DFT results

A neutral single vacancy in hcp Re (space group P6₃/mmc) (36-atom cell, from the pure elements) was studied in EAM (force field), where its formation energy equals 3.49 eV. The neutral Hf vacancy in orthorhombic WHfO₅ (space group Pmma) (28-atom cell, from the pure elements) was studied in vdW-DF2 (remark: doubtful: it includes the strain energy of another functional's geometry), where its formation energy equals 15.13 eV. Within TPSS, the neutral C vacancy (next to 4 Si) in hexagonal PbSi₂C₃ (space group P6₃mc) (36-atom cell, from the pure elements) (remark: doubtful: it includes the strain energy of another functional's geometry) is found to have a formation energy of 3.53 eV. A neutral F interstitial in O1-NiO₂ (27-atom cell, Ni-rich) was studied in WC (remark: doubtful: it includes the strain energy of another functional's geometry), where its formation energy equals 1.45 eV. The neutral Cd vacancy (next to 2 S and 2 Se) in orthorhombic Cd₃S₂Se (space group Imm2) (30-atom cell, from the pure elements) was studied in DFT (r2SCAN), where its formation energy equals 3.80 eV. A neutral Si interstitial in Ge5Si (space group P3m1) (24-atom cell, Si-rich) was studied in DFT (LDA) (remark: doubtful), where its formation energy equals 3.53 eV. Within DFT-PBE, a neutral Sc vacancy (site 1 of 2) in Sc2GaAl3N6 (space group Cm) (36-atom cell, from the pure elements) (remark: doubtful: it includes the strain energy of another functional's geometry) is found to have a formation energy of 9.61 eV. Within DFT-PBEsol, a neutral Sn self-interstitial in trigonal SnTiS₃Se (space group P3m1) (24-atom cell, from the pure elements) (remark: doubtful: it includes the strain energy of another functional's geometry) is found to have a formation energy of 0.41 eV. A neutral O vacancy (site 3 of 8) in HfTiZr2Si4O16 (space group C2) (24-atom cell, from the pure elements) was studied in DFT-PBE, where its formation energy equals 5.40 eV. Within DFT-PBEsol, the neutral Sn vacancy in orthorhombic SnHfO₄ (space group Cmmm) (under +3% of biaxial strain in the (001) plane ({001} on the underlying tetragonal axes), 24-atom cell, from the pure elements) is found to have a formation energy of 11.92 eV. Within LAK, the neutral Al vacancy in alpha-AlNaO₂ (under +1.2% of biaxial strain in the (0001) plane (on the ordered crystal's own axes), 28-atom cell, from the pure elements) (remark: doubtful: it includes the strain energy of another functional's geometry) is found to have a formation energy of 11.95 eV. Within DFT-PBE, the neutral H vacancy in cubic MgKH₃ (space group Pm3̄m) (40-atom cell, from the pure elements) (remark: doubtful: it includes the strain energy of another functional's geometry) is found to have a formation energy of 1.33 eV. A neutral Al interstitial in Al2NP (space group R3m) (28-atom cell, from the pure elements) was studied in SevenNet-l3i5 (machine-learned potential), where its formation energy equals 1.92 eV. The neutral Ca vacancy in tr6-CaGe₂ (24-atom cell, Ca-rich) was studied in DFT-PBEsol (remark: doubtful), where its formation energy equals 2.59 eV. Within DFT (r2SCAN), the neutral Si vacancy (site 3 of 3) in trigonal NbSi₃C₄ (space group P3m1) (32-atom cell, from the pure elements) is found to have a formation energy of 6.06 eV. Within PBE+D3, a neutral As vacancy (site 2 of 5) in Ga3Al3As5Sb (space group P3m1) (36-atom cell, from the pure elements) (remark: doubtful: it includes the strain energy of another functional's geometry) is found to have a formation energy of 4.07 eV. Within MACE-MPA-0 (machine-learned potential), the neutral Cu vacancy in rhombohedral Cu₃KO₂ (space group R3̄m) (24-atom cell, from the pure elements) is found to have a formation energy of -0.91 eV. A neutral Ga vacancy (site 5 of 6) in Ga6PAs3Sb2 (space group Pmm2) (24-atom cell, from the pure elements) was studied in PBE+D3 (remark: doubtful: it includes the strain energy of another functional's geometry), where its formation energy equals 2.38 eV. A neutral single vacancy in α-Sn (32-atom cell, from the pure elements) was studied in DFT-PBEsol, where its formation energy equals 1.85 eV. In the lab, Sn (I41/amd) shows a vacancy formation energy of 0.5 eV (positron annihilation). A neutral Hf antisite on the Sn site in tetragonal SnHf₂SiO₈ (space group I4̄m2) (48-atom cell, from the pure elements) was studied in DFT-PBEsol, where its formation energy equals -5.08 eV. Within WC, the neutral Se vacancy in rhombohedral Y₂TeSe (space group R3̄m) (28-atom cell, from the pure elements) (remark: doubtful: it includes the strain energy of another functional's geometry) is found to have a formation energy of 4.39 eV. Within PET-OMat-S (machine-learned potential), a neutral In vacancy (next to 4 As) in InGaPAs (space group P3m1) (36-atom cell, from the pure elements) is found to have a formation energy of 2.36 eV. A neutral Cd-on-As antisite (next to 1 Cd, 4 Mg and 2 Zn) in Mg4CdZnAs4 (space group P1) (30-atom cell, from the pure elements) was studied in DFT-PBEsol, where its formation energy equals 2.12 eV. A neutral P antisite on the N site in orthorhombic AlGaNP (space group Pmm2) (under -0.5% of biaxial strain in the (001) plane ({001} on the underlying tetragonal axes), 32-atom cell, from the pure elements) was studied in PET-MAD-S 1.6 (machine-learned potential), where its formation energy equals 0.38 eV. Within DFT (r2SCAN), a neutral O interstitial in rhombohedral Sc₄AlN₅ (space group R3̄m) (40-atom cell, from the pure elements) is found to have a formation energy of 0.75 eV. Within PBEsol+D3, a neutral As-on-Sb antisite in GaInAsSb (space group Pmm2) (32-atom cell, from the pure elements) (remark: doubtful: it includes the strain energy of another functional's geometry) is found to have a formation energy of -0.37 eV. Within r²SCAN+D3(BJ), the neutral Be vacancy in rhombohedral Be₂RbBO₃F₂ (space group R32) (36-atom cell, from the pure elements) is found to have a formation energy of 10.95 eV. A neutral Sc vacancy in Lu3ScS4 (space group Pm-3m) (32-atom cell, from the pure elements) was studied in DFT (r2SCAN) (remark: doubtful), where its formation energy equals 0.23 eV. Within PET-OMat-S (machine-learned potential), a neutral Mo antisite on the vanadium site in trigonal VMoS₂Te₂ (space group P3m1) (24-atom cell, from the pure elements) (remark: doubtful: it includes the strain energy of another functional's geometry) is found to have a formation energy of 0.27 eV. Within PET-OMat-S (machine-learned potential), the neutral Al vacancy (next to 8 Al and 4 Cu) in orthorhombic CuAl₂ (space group Pmmm) (36-atom cell, Al-rich) is found to have a formation energy of 0.50 eV. Within DFT (LDA), a neutral N interstitial in hexagonal Mo₂WC₃ (space group P6̄m2) (24-atom cell, from the pure elements) (remark: doubtful: it includes the strain energy of another functional's geometry) is found to have a formation energy of 2.41 eV. Within DFT (r2SCAN), a neutral Ge vacancy (site 4 of 5) in GeC (space group P3m1) (30-atom cell, C-rich) (remark: doubtful: it includes the strain energy of another functional's geometry) is found to have a formation energy of 7.28 eV.